First-principles data

Q: What does PBEsol give for a 6-atom Fe cluster on a free monolayer of MoS2, with one top S in 16 missing (lowest form found, unreacted with the surface) (remark: the same calculation in r2SCAN+rVV10 missed its lab check; each separated part has a vacancy of its own)?
A: The average adatom–adatom binding energy per atom of the cluster, isolated-adatom reference (positive = attractive) is -0.03 eV and the ΔE for detaching one adatom to infinite separation on the surface is -0.05 eV.

Task: estimate the r²SCAN+rVV10 result for a cluster of 2 bismuth atoms on an octahedrally coordinated (1T) SnS2 monolayer (lowest-lying isomer found, unreacted with the support) (remark: this method missed its lab check; the intact adatom is only metastable).
Answer: average adatom–adatom binding energy per atom of the cluster, isolated-adatom reference (positive = attractive) 0.70 eV and ΔE for detaching one adatom to infinite separation on the surface 1.40 eV